First-principles data

According to PBEsol, an indium substitutional on tin in SnSi₃ in P4̄m2 (1 in 8) has a calculated E_gap (HOMO-LUMO) of 0.000 eV. At the PBEsol+D3(BJ) level, Bi substituting for S in Ga4TeSe2S in R3m (1 in 4) shows a calculated E_gap (HOMO-LUMO) of 0.000 eV. At the LAK level, Sn substituting for In in In2GaAs3 in I-4m2 (25% Sn) shows a calculated E_gap (HOMO-LUMO) of 0.000 eV. According to PBE+D3(BJ), BiSb₃SeTe₅ in Cm has a calculated E_gap (HOMO-LUMO) of 0.123 eV. According to revTPSS, a nitrogen substitutional on oxygen (3-fold site) in InCu₇O₄ in C2/m (1 in 8) has a calculated E_gap (HOMO-LUMO) of 0.000 eV. At the PBE level, a two-dimensional structure of BC₈ (far pair) shows a calculated E_gap (HOMO-LUMO) of 0.000 eV. At the PBEsol level, a carbon substitutional on nitrogen (site 4 of 6) in InGa₃Al₂N₆ in P3m1 (16.7% C) shows a calculated E_gap (HOMO-LUMO) of 0.000 eV. At the PBE+D3(BJ) level, neutral gallium on the antimony site (site 5 of 5) in InGa₄Sb₅ in Cm (30-atom cell) shows a calculated E_gap (HOMO-LUMO) of 0.000 eV. According to PBEsol, neutral cobalt on the titanium site in titanium cobalt antimonide (TiCoSb) in R3m (under -2% of biaxial strain in the (111) plane (on the ordered crystal's own axes), 24-atom cell) (remark: doubtful: the moment doesn't fit the electron count, so bands are partly filled on this k-mesh) has a calculated E_gap (HOMO-LUMO) of 0.000 eV. At the r2SCAN+D3(BJ) level, Ge substituting for In (site 3 of 3) in Ga2In3As5 in Cm (1 in 9) shows a calculated E_gap (HOMO-LUMO) of 0.000 eV. According to PBE0, a neutral missing phosphorus atom (next to 1 Cu and 3 Zn) in YCuZnP₂ in P3m1 (30-atom cell) has a calculated E_gap (HOMO-LUMO) of 0.000 eV, a total spin magnetic moment of the cell of 1 μB and a maximum local spin moment of 0.088 μB. According to HSE06, a neutral missing chromium atom in zinc chromite (ZnCr₂O₄) in I4₁/amd (28-atom cell) has a calculated E_gap (HOMO-LUMO) of 1.597 eV, a total spin magnetic moment of the cell of 2 μB and a maximum local spin moment of 2.895 μB. At the r2SCAN level, a neutral Sb-on-In antisite (next to 4 As) in In3As2Sb in P3m1 (24-atom cell) shows a calculated E_gap (HOMO-LUMO) of 0.000 eV. According to rev-vdW-DF2, a neutral missing molybdenum atom (site 1 of 2) in W₂Mo₂S₇Se in P3m1 (36-atom cell) (remark: doubtful: the moment doesn't fit the electron count, so bands are partly filled on this k-mesh) has a calculated E_gap (HOMO-LUMO) of 0.000 eV. According to HSE06@PBE, a neutral C interstitial in HfSiC2 in R3m (under +2.25% of biaxial strain in the (0001) plane (on the ordered crystal's own axes), 28-atom cell) has a calculated E_gap (HOMO-LUMO) of 0.704 eV. According to LDA, a tantalum substitutional on tin in SnSSe in P3̄m1 (under -0.8% of biaxial strain in the (0001) plane (on the ordered crystal's own axes), 25% Ta) has a calculated E_gap (HOMO-LUMO) of 0.000 eV. According to PBEsol, a neutral missing indium atom (site 2 of 5) in In₅NP₂As₂ in Cm (30-atom cell) (remark: doubtful: the moment doesn't fit the electron count, so bands are partly filled on this k-mesh) has a calculated E_gap (HOMO-LUMO) of 0.000 eV. According to GFN1-xTB (tight binding), a bismuth substitutional on tungsten (site 3 of 4) in W₄Se₇Te in Pm (12.5% Bi) (remark: doubtful: it relaxed to a cell whose proportions differ from the given one's by over 8%) has a calculated E_gap (HOMO-LUMO) of 0.000 eV. According to LDA, a neutral In vacancy (site 5 of 5) in In5P2As2Sb in Cm (30-atom cell) (remark: doubtful: the moment doesn't fit the electron count, so bands are partly filled on this k-mesh) has a calculated E_gap (HOMO-LUMO) of 0.000 eV. At the LDA level, In substituting for Zr in ZrSe2 in P-3m1 (under +1% of biaxial strain in the (0001) plane, 11.1% In) shows a calculated E_gap (HOMO-LUMO) of 0.000 eV. According to r2SCAN, Mo₂S₂SeTe in P3m1 has a calculated E_gap (HOMO-LUMO) of 0.056 eV. According to PBE0@PBE, a phosphorus substitutional on sulfur (site 1 of 2) in lithium hydrogen sulfide (LiHS) in Pmc2₁ (1 in 8) has a calculated E_gap (HOMO-LUMO) of 2.652 eV, a total spin magnetic moment of the cell of 1 μB and a maximum local spin moment of 0.300 μB. According to r2SCAN0, a neutral missing scandium atom in ScInAl₂N₄ in P3m1 (32-atom cell) has a calculated E_gap (HOMO-LUMO) of 2.191 eV, a total spin magnetic moment of the cell of 1 μB and a maximum local spin moment of 0.597 μB. According to GFN1-xTB (tight binding), neutral tin on the silicon site (site 1 of 2) in SnGe₉Si₂ in P3m1 (36-atom cell) has a calculated E_gap (HOMO-LUMO) of 0.000 eV. At the BLYP level, In₆PAs₅ in P3m1 shows a calculated E_gap (HOMO-LUMO) of 0.000 eV. According to PBEsol, the neutral cadmium self-interstitial in CdZn₃Te₄ in P3m1 (32-atom cell) has a calculated E_gap (HOMO-LUMO) of 0.058 eV. At the optB88-vdW level, Sb substituting for Te (site 2 of 5) in W4S3Te5 in Cm (10% Sb) shows a calculated E_gap (HOMO-LUMO) of 0.000 eV. At the PBE0@PBE level, a gallium substitutional on lead in scotlandite (lead(II) sulfite) (1 in 6) shows a calculated E_gap (HOMO-LUMO) of 2.485 eV, a total spin magnetic moment of the cell of 1 μB and a maximum local spin moment of 0.349 μB. At the PBE level, neutral arsenic on the antimony site (site 2 of 4) in InGaAlSb₂As in Pm (24-atom cell) shows a calculated E_gap (HOMO-LUMO) of 0.104 eV. At the r2SCAN level, As substituting for Ge in SnGeSi6 in P-42m (1 in 4) shows a calculated E_gap (HOMO-LUMO) of 0.000 eV. At the PBE level, a potassium substitutional on barium in BaAgBi in P6₃/mmc (1 in 8) shows a calculated E_gap (HOMO-LUMO) of 0.000 eV. According to PBE+D3(BJ), a neutral Al-on-In antisite (site 4 of 4) in In2Al2AsSb3 in Pm (32-atom cell) has a calculated E_gap (HOMO-LUMO) of 0.187 eV.